Compound; Space group; Case; Theory; Result
KInTe2; I4/mcm; -; an independent-particle absorption spectrum (r²SCAN, shifted to HSE06's gap); "calculated optical absorption edge minus bandgap 0.78 eV; double refraction for 589 nm light 0.370; n(589 nm) 2.97"
Tb3Ge2ReO12; C2/c; element: Ge; r²SCAN, harmonic; "r2SCAN wavenumber of the lowest Γ-point optical phonon (negative when imaginary) 83 cm^-1; largest vibrational wavenumber at the Brillouin-zone centre (r2SCAN, LO shift omitted) 905 cm^-1; DFT (r2SCAN) frequency of the lowest-lying period-doubling lattice mode (imaginary taken as negative) 52 cm^-1; r²SCAN minimum phonon frequency (negative if imaginary, otherwise set to 0) 0 cm^-1; maximum phonon frequency (r2SCAN) 909 cm^-1; average phonon frequency ⟨ω⟩ calculated with r2SCAN 382 cm^-1"
Gd2HfO5; Cmcm; -; HSE; "phonon MFP at 50% of cumulative κL at 300 K from the HSE06 Boltzmann transport equation 57.0 nm; fractional four-phonon scattering rate Γ4/Γ_tot of heat-carrying phonons at 300 K from the HSE06 Boltzmann transport equation (BTE) 5.0 %"
triclinic nitrogen trifluoride; P1̄, No. 2; -; r²SCAN+rVV10; "ρ 2.32 g/cm3; decomposition energy (negative if stable) -494 meV atom⁻¹; cohesion energy 2.44 eV/atom"
hexagonal Zr₄N₃; P6₃/mmc, No. 194; -; r²SCAN; "ρph(300 K) along the best-conducting direction (r2SCAN) 31.37 μΩ cm; ρ_max/ρ_min over crystal directions in r2SCAN 2.70; r2SCAN electron-phonon resistivity at 77 K in the Ziman approximation 5.60 μΩ cm; r2SCAN phonon-limited TCR at 300 K 0.414 % per K; τ_Drude (300 K, r2SCAN) 8.2 fs; intraband plasma energy at the r2SCAN level 3.32 eV"
Cs2Cd2InAlTe6; C2; -; HSE; volume per atom 40.2 Å³/atom
LuSc5Au6Sb8; I-4; temperature: 600, bands: hse06, carriers: holes, doping: 19; perturbation theory (r²SCAN); high-frequency dielectric constant used as input to AMSET 27.1
cubic Au₄KRb; F4̄3m, No. 216; -; r²SCAN; volume per atom 23.2 Å³/atom